Calculated properties

ZnMnGeO4 (Pnma) / r²SCAN+U+rVV10 / magnetization M 0.00 μ_B/atom